beta-Si3N4, Ti incorporated on the Si sublattice next to a vacancy on the N sublattice, at the N site with 3 Si neighbors (average distance 1.73 Å), spin moment 0 μB in the +3 charge state and 1 μB in the +2 charge state, with the +3 charge state in a metastable structure / r²SCAN (remark: one charge is never the lowest (negative U); one charge would lose its carrier to a band; such values missed their lab check) / effective vibrational energy ħΩ of the charge +3 state along the +3/+2 configuration coordinate: 27 meV / reorganisation energy λ for q = +2, starting at the q = +3 equilibrium geometry: 1.17 eV / Huang–Rhys factor on the q = +2 potential energy surface, starting from the q = +3 structure: 30 / effective vibrational energy ħΩ of the charge +2 state along the +3/+2 configuration coordinate: 35 meV / emission bandwidth at 0 K for electron capture by a center of charge +3: 0.46 eV